DFT results

crystal & symmetry & system & method & result \\
\hline
MnB$_4$ & Immm & double counting: fixed, kelvin: 600 & PBEsol+DMFT at 600 K with a fixed double counting & magnetic-ion share of the DMFT DOS at the gap edge where that share is smaller (0 if gapless or if a wide band sets the gap) 0.0 %; DMFT lasting moment m averaged over the Mn sites 0.5 μB \\
Rh$_2$CoGa & Fm-3m & double counting: fixed, kelvin: 1200 & PBEsol+DMFT at 1200 K with a fixed double counting & magnetic-ion share of the DMFT DOS at the gap edge where that share is smaller (0 if gapless or if a wide band sets the gap) 0.0 % \\
KCoCl4 & I41/a & double counting: fixed, kelvin: 600 & PBEsol+DMFT at 600 K with a fixed double counting & magnetic-ion share of the DMFT DOS at the gap edge where that share is smaller (0 if gapless or if a wide band sets the gap) 0.0 % \\
Mn2O3 & C2/c & double counting: following, kelvin: 600 & PBEsol+DMFT at 600 K & magnetic-ion share of the DMFT DOS at the gap edge where that share is smaller (0 if gapless or if a wide band sets the gap) 67 % \\